Calculated properties

DFT-r2SCAN predicts that CaAu2ZnAl in I-4m2 has a R(450 nm) of 67 %, a R(550 nm) of 75 %, a R(633 nm) of 78 % and a R(650 nm) of 79 %.

DFT-r2SCAN gives the 193Ir Mössbauer resonance in CoIrPt2 in R3m an Ir Mössbauer isomer shift with respect to iridium metal of 0.14 mm/s.

r2SCAN with spin–orbit coupling predicts that Na3LaBi2S6 in C2/m has a spin-orbit-induced spin splitting in the valence band of 0.00 meV, a valence-band spin-splitting coefficient α of 0.00 eV Å, a magnitude of the conduction-band spin splitting of 0.00 meV and a conduction band spin splitting parameter αc of 0.00 eV Å.

r2SCAN+rVV10 gives CoC4N2H4Cl2 in Cmmm a calculated minimum direct energy gap of 1.53 eV.

DFT-r2SCAN gives MgZrZn2 in P4/mmm a CIELAB lightness L* of 75, a CIE a* of 2, a b* (CIELAB color) of -4 and a CIELAB chroma of 5.

DFT-r2SCAN predicts that LaZr2Si4 in Immm has a magnitude of the Zr quadrupole coupling constant of 18.3 MHz and a highest nuclear quadrupole resonance frequency of zirconium of 5.18 MHz.

r2SCAN+U gives iron oxyfluoride (FeOF) in I41/a an electric field gradient Vzz at Fe of -3.53 ×10²¹ V/m², an asymmetry parameter η of the Fe EFG tensor of 0.24, an electric field gradient Vzz at O of -5.73 ×10²¹ V/m², an asymmetry parameter η of the O EFG tensor of 0.57, a magnitude of the O quadrupole coupling constant of 3.54 MHz and a highest nuclear quadrupole resonance frequency of oxygen of 1.01 MHz.

r2SCAN+rVV10 gives Ca6Sb3O2 in I4/mmm a Ca 3d partial density of states at the Fermi level per eV per Ca atom of 0.14, a Sb 5s partial density of states at the Fermi level per eV per Sb atom of 0.003, a Sb 5p partial density of states at the Fermi level per eV per Sb atom of 1.19 and an O 2p partial density of states at the Fermi level per eV per O atom of 0.072.

r2SCAN+rVV10 predicts that Ni3RhSe8 in P-3m1 has a first-neighbor distance r(Ni–Se) of 2.37 angstrom and a first-neighbor distance r(Rh–Se) of 2.46 angstrom.

DFT-r2SCAN predicts that VCo3Pt12 in P4/mmm has a DOS at EF of 0.91 per eV per atom.

DFT-r2SCAN gives ScSn2 in Cmcm a K0 of 69 GPa.

DFT-r2SCAN gives Nb6AuAl in Pm-3 an average volume per atom of 17.6 Å³ per atom.

DFT-r2SCAN gives Ni5Rh2Pt2 in C2/m an average QTAIM atomic volume of Ni of 10.4 Å^3, an average QTAIM atomic volume of Rh of 14.1 Å^3 and an average QTAIM atomic volume of Pt of 16.4 Å^3.

DFT-r2SCAN gives Cu8Zn2Al in C2/m an ε″ (interband, 3 eV) of 11 and an ε″ (interband, 5 eV) of 6.0.

r2SCAN+U predicts that Rb2KV2F7 in I4/mmm has a calculated minimum direct energy gap of 2.51 eV.

r2SCAN shifted to the HSE06 gap predicts that AgAsSeO6 in P312 has a calculated optical absorption onset relative to Eg of 0.79 eV, an E_onset (direct absorption, α = 10/μm) of 3.61 eV, a direct-transition absorption coefficient α(589 nm) of 0.00 per μm and a maximum theoretical PV efficiency for a 0.5-micrometer-thick absorber (direct absorption only) of 4.6 %.